Computed values

KNbO3 [P4mm]
functional: r²SCAN shifted to the HSE06 gap
direct absorption onset at α = 1 μm⁻¹: 3.83 eV
calculated absorption onset energy minus bandgap: 0.93 eV
direct absorption onset at α = 10 μm⁻¹: 3.88 eV
direct contribution to the absorption coefficient at 589 nm: 0.00 per μm
maximum theoretical PV efficiency for a 0.5-micrometer-thick absorber (direct absorption only): 0.1 %